Calculated properties

* LaAuZn₄ (space group Cmcm, #63): r²SCAN σ_abs/V for a small spherical nanoparticle in water at λ = 400–700 nm 20 μm²/μm³, σ_abs/V for a small spherical nanoparticle in water at λ = 700–1350 nm 3.3 μm²/μm³
* Sr₂Zn₃AlSi₄ (space group P-4m2, #115): r²SCAN σ_abs/V for a small spherical nanoparticle in water at λ = 400–700 nm 10 μm²/μm³, σ_abs/V for a small spherical nanoparticle in water at λ = 700–1350 nm 5.8 μm²/μm³
* SrNi₂Ir (space group R3m, #160): r²SCAN σ_abs/V for a small spherical nanoparticle in water at λ = 400–700 nm 14 μm²/μm³, σ_abs/V for a small spherical nanoparticle in water at λ = 700–1350 nm 2.8 μm²/μm³
* Ti₂Nb₃Ru (space group P6₃/mmc, #194): r²SCAN σ_abs/V for a small spherical nanoparticle in water at λ = 400–700 nm 11 μm²/μm³, σ_abs/V for a small spherical nanoparticle in water at λ = 700–1350 nm 2.9 μm²/μm³